Simulation summary

compound, space group, system, method, E_strained − E_unstrained [meV per atom], average in-plane stress (tensile positive) [GPa]
HfZr3Ti2N6, Cm, -1% biaxial strain in the (001) plane, PET-OMat-S (machine-learned potential), 3.487, -4.980